Li31ZnO(CN2)15(OH) (Cm, No. 8); r2SCAN+rVV10; shear modulus 14 GPa; Young's modulus 39 GPa